DFT results

Zn₄S₂SeTe [Amm2] by MS-PBEl -> atomic volume 23 Å3/atom